Computed values

According to r²SCAN, OsS2Br12 (C2/m) (on the lattice of OsSe2Br12) has a magnetic moment of 0.13 μB/atom.
At the HSE level, orthorhombic Fe1 La1 (Cmcm) (in the LaPd lattice) shows a magnetic moment of 1.08 μB/atom.
According to GGA-PBEsol, rhombohedral Al1 Cr3 Mn1 Se8 Zn1 (R3m) has a magnetic moment of 1.00 μB/atom.
According to LDA, VHfS2Se2 (C2/m) has a magnetic moment of 0.17 μB/atom.
At the r2SCAN+rVV10 level, rhombohedral Cd1 Cr2 O6 V1 (R3) shows a magnetic moment of 0.70 μB/atom.
At the HSE level, Mn2SeTe (Pmmn) (+3% biaxial strain in the (001) plane, other dimensions held) (remark: not the ground state) shows a magnetic moment of 2.50 μB/atom.
At the GGA-PBEsol level, monoclinic strontium iron niobate (C2/m) (+2.4% uniaxial deformation along [010], cell otherwise fixed) (remark: not the ground state) shows a magnetic moment of 0.49 μB/atom.
At the GGA-PBEsol level, tetragonal iron digermanide (P4/mmm) (magnetic moments reversed on every other (110) plane) shows a magnetic moment of 0.00 μB/atom.
At the WC level, hexagonal iron diboride (P6/mmm) shows a magnetic moment of 0.22 μB/atom.
According to LDA, hexagonal Re2 Se3 Te1 (P-6m2) has a magnetic moment of 0.00 μB/atom.
At the LAK level, monoclinic C8 Si6 Ta1 V1 (Pm) (uniaxial strain ε = -1.5% along [100]) shows a magnetic moment of 0.09 μB/atom.
At the GGA-PBEsol level, hexagonal C1 Cr2 In1 (P63/mmc) (in the V2InC lattice) shows a magnetic moment of 0.45 μB/atom.
According to GGA-PBEsol, rhombohedral Mn4 Si1 V3 (R-3m) (uniaxial strain ε = +1% along [1-100]) has a magnetic moment of 0.12 μB/atom.
According to MS1, tetragonal Co4 Mn3 (I4/mmm) has a magnetic moment of 2.16 μB/atom.
According to GGA-PBEsol, cubic Cd3 Dy1 (Fm-3m) (remark: not the ground state) has a magnetic moment of 1.16 μB/atom.
At the v2-sregTM level, BaCoCu2 (R-3m) shows a magnetic moment of 0.35 μB/atom.
According to HSE, orthorhombic Co1 Cu3 Pt2 (Pmmm) (+1% equibiaxial strain in (001)) has a magnetic moment of 0.44 μB/atom.
At the HSE level, monoclinic Co2 Cu3 Pt2 (C2/m) (-0.75% equibiaxial strain in (001)) shows a magnetic moment of 0.69 μB/atom.
According to WC, tetragonal Ga2 Hg1 Mn1 Sr1 (P4/mmm) has a magnetic moment of 0.19 μB/atom.
At the LDA level, cubic Fe12 Ni1 Pd3 (Pm-3m) shows a magnetic moment of 2.18 μB/atom.
At the r²SCAN level, rhombohedral Cu2 Fe3 (R-3m) (remark: not the ground state) shows a magnetic moment of 1.67 μB/atom.
According to r²SCAN, Mn2PdNi3 (P2/m) has a magnetic moment of 1.66 μB/atom.
At the OFR2 level, orthorhombic Co2 Fe3 Ni1 Pt6 (Amm2) (at 4.5 GPa) shows a magnetic moment of 1.29 μB/atom.
At the vdW-DF2 level, orthorhombic Au2 V1 (Cmcm) (+3.6% equibiaxial strain in (010)) shows a magnetic moment of 0.00 μB/atom.